With DFT-PBEsol, we obtain for Y4Hf3 (I4/mmm, No. 139) (+2% biaxial strain in the (001) plane) an energy relative to the unstrained cell of 4.116 meV/atom and a mean in-plane stress, positive in tension of 1.357 GPa.
Calculations on Lu6In2O (Fm-3m, No. 225) (+2% biaxial strain in the (001) plane, other dimensions held) with PET-MAD-S 1.6 (machine-learned potential) yield an energy relative to the unstrained cell of 8.200 meV/atom and a mean in-plane stress, positive in tension of 2.713 GPa.
With GFN1-xTB (tight binding), we obtain for Ga8P7Sb (I-42m) (-1.6% biaxial strain in the (001) plane) an energy relative to the unstrained cell of 3.909 meV/atom and a mean in-plane stress, positive in tension of -1.719 GPa.
With PET-OMat-S (machine-learned potential), we obtain for ZrW2NbC4 (C2/m) (+0.8% biaxial strain in the (001) plane) an energy relative to the unstrained cell of 2.515 meV/atom and a mean in-plane stress, positive in tension of 4.542 GPa.
With PET-OMAD-S (machine-learned potential), we obtain for bismuth tungsten oxide (C2/m, No. 12) (-2% biaxial strain in the (100) plane) an energy relative to the unstrained cell of 9.093 meV/atom and a mean in-plane stress, positive in tension of -5.351 GPa.
Calculations on Ta2Nb5 (I4/mmm) (+2% biaxial strain in the (001) plane, other dimensions held) with PET-MAD-S 1.6 (machine-learned potential) yield an energy relative to the unstrained cell of 11.01 meV/atom and a mean in-plane stress, positive in tension of 4.794 GPa.
Calculations on Rb2PdH6 (Fm-3m) (+0.5% biaxial strain in the (001) plane) with PET-OMat-S+D3(BJ) (machine-learned potential) yield an energy relative to the unstrained cell of 0.072 meV/atom and a mean in-plane stress, positive in tension of 0.134 GPa.
With DFT (r2SCAN), we obtain for In4AsPSb2 (I-4, No. 82) (+2.25% shear strain between [001] and [110]) an energy relative to the unstrained cell of 1.733 meV/atom and a shear stress of 0.798 GPa.